crystal, symmetry, case, functional, remark, result
gas-phase dissociative electron attachment e⁻ + IrMe(CO)2 → Ir(CO)2⁻ + CH3, -, -, r²SCAN-D4//ωB97X-D3(BJ), not checked against measurements, thermochemical threshold E_th(0 K) 0.12 eV
"Si(100)-(2×1) with two H atoms per dimer, one at each end", -, "C atom (in CHF2; bonded to H and 2 F, and to Si of the surface) of reacted CF2 (turned into CHF2 (with H from the slab, on Si)), adsorbed at a surface density of 0.85 × 10¹⁴ per cm²", HSE06 ΔSCF on r²SCAN+rVV10 geometries, other products may be lower, "C 1s binding energy (referenced to the vacuum level of the adsorbate-free surface, calibrated to one measured line) 293.16 eV"
amorphous In-Zn-O with In:Zn = 1:5, -, "O atom (bonded to 1 In and 3 Zn at 1.94 to 2.26 Å), pristine, quenched model 2", r2SCAN meta-GGA, "such values missed their lab check; a learned potential made the glass; the sign means little, as η is near 1", electric quadrupole coupling constant C_Q of the O-17 nucleus -2.59 MHz; η_Q 0.98
a-InGaZnO4, -, "O atom (neighbours Zn at 1.91 Å (which has 4 O), In at 2.09 Å (5 O), In at 2.18 Å (6 O), In at 2.27 Å (6 O)), non-defective cell, melt-quench realization 4, spectrum broadened by 1 eV, photon energies calibrated using the experimental ZnO peak", r²SCAN with half a core hole, such values missed their lab check; a learned potential made the glass, rising-edge energy at 0.25 Mb in the O K-edge absorption spectrum 531.99 eV; O K-edge XAS centroid (528–548 eV) 538.68 eV; position of the 1st of 3 absorption peaks at the O K edge 534.3 eV; O K-edge XAS peak position (peak 2 of 3) 537.1 eV; energy position of peak 3 of 3 in the O K-edge absorption spectrum 539.6 eV
copper, Fm-3m, "(111) cleavage through a layer of substitutional W on Cu sites, 4.52 W atoms/nm² (1 per 4 primitive surface cells), charge-neutral supercell, cleaved between atomic layers 2.06 Å apart", r2SCAN meta-GGA, -, unrelaxed separation energy at an opening displacement of 2.2 Å 3.134 J/m2; unrelaxed cleavage energy at full separation 3.405 J/m2
tungsten disilicide, I4/mmm, "C11b, uniaxial strain ⊥ (001), transverse lattice vectors fixed", r2SCAN meta-GGA, past the first instability in r2SCAN, in-plane normal stress component parallel to [100] at the stress maximum (positive if tensile) 9.42 GPa; in-plane normal stress σ ⊥ [100] at σ_max (+ for tension) 9.42 GPa; shortest W–Si bond length at peak stress among bonds present in the unstrained crystal 2.66 Å; maximum W–Si bond length at peak stress (bonds as defined in the unstrained crystal) 3.10 Å; minimum Si–Si distance at maximum stress among atoms that are neighbors in the unstrained crystal 2.78 Å; largest separation of initially neighboring silicon atoms at the highest stress reached 2.84 Å
amorphous SiO2 surface bearing 4.1 OH groups per nm², -, "reaction O-H* + Ru(EtCp)2 → O-Ru(EtCp)* + EtCpH (Ru(EtCp)2 = bis(ethylcyclopentadienyl)ruthenium) at a full inhibitor layer of methanesulfonic acid (bound by MeSO3H + OH* → CH3SO3* + H2O; 3.4 per nm²), cell footprint 1.45 nm²", HSE06-D3(BJ)//r²SCAN+rVV10, not checked against measurements; one patch of a glass that a learned potential made; the slab has a lower form, ΔE_r for non-interacting reactants going to non-interacting products 1.81 eV
BPSG with an atomic ratio B:P:Si = 3:2:14 (modeled as Si28B6P4O75), -, "reaction B-O + NH3 → B-NH2 + H-O of one molecule with one B-O bond, one typical site, d(B–O) = 1.37 Å, ∠B–O–Si = 138°, attacked B coordination 3 O, leaving O coordination 1 B + 1 Si", r²SCAN on r²SCAN+rVV10 geometries, the same calculation in r2SCAN+rVV10 missed its lab check on reaction energies; the glass is a bond-switching model, "ΔE_rxn (vs. free molecule + empty glass, negative = favourable) 0.47 eV"